Calculated properties

hexagonal ZrN (space group P63/mmc), (10-10) surface, 11.0 Å thin film by MACE-MPA-0 (machine-learned potential) -> surface energy γ 1.69 J/m²
spinel Lu2MnS4 by DFT (PBE) -> calculated widest band gap in the vicinity of the Fermi level 0.805 eV, calculated energy gap between occupied and unoccupied states 0.805 eV
Mg2Zn2SnSiO8 (space group Imm2) by DFT (PBEsol) -> speed of sound (shear waves, polycrystal) 3.481 km/s, Debye characteristic temperature from elastic data 530.4 K
rhombohedral Hf5CN4 (space group R-3m) by DFT (PBEsol) -> lattice constant a 3.197 Å, unit cell dimension c 39.02 Å
monoclinic Bi5SbTe9 (space group Cm), 2D sheet, number of layers: 2 by PBE+D3(BJ) -> average nearest-neighbor distance 3.063 Å, thickness between the outermost atoms 17.67 Å, avg. interlayer spacing 10.15 Å
rhombohedral Sn4S5Te3 (space group R3m) by SCAN (remark: doubtful: it includes the strain energy of another functional's geometry) -> formation energy -0.26 eV atom⁻¹
monoclinic BeAl2O4 (space group P21/m) by MACE-MPA-0 (machine-learned potential) -> incompressibility 157 GPa; vs observed: BeAl2O4 (chrysoberyl, Pnma): bulk modulus = 240 GPa (single crystal, 298 K, adiabatic)
monoclinic SiGe (space group C2/c), (001) surface, H-terminated 7.2 Å slab by r2SCAN meta-GGA -> calculated energy band gap 1.20 eV; vs observed: Si0.5Ge0.5 (alloy, amorphous): optical gap = 1.45 eV (film, hydrogenated a-Si,Ge:H, about 50 at.% Ge, glow discharge, Tauc plot)
CuInF4 (space group C2/m), Ti substituting for In, 1 in 5 by DFT (PBEsol) -> substitution energy -3.16 eV
tetragonal ScNi2Si2 (space group I4/mmm), neutral Ni vacancy (V_Ni), supercell size: 25 atoms by DFT (PBE) -> average nearest-neighbor outward relaxation at the defect site -0.209 Å, maximum change in position of a host atom 0.210 Å
ScSbSe2Te (space group R3m) by DFT-LDA -> single-crystal elastic constant C13 24.32 GPa, single-crystal elastic constant C33 63.63 GPa, single-crystal elastic constant C44 28.76 GPa, ν_VRH 0.238
WMoTe4 (space group P-6m2), Sb substituting for Te (next to 3 W), 1 in 16 by rev-vdW-DF2 -> lattice constant a 3.530 Å, unit cell dimension c 13.99 Å, avg. dopant–NN distance (3 neighbors) 2.778 Å, relative change in mean atomic volume -0.905 %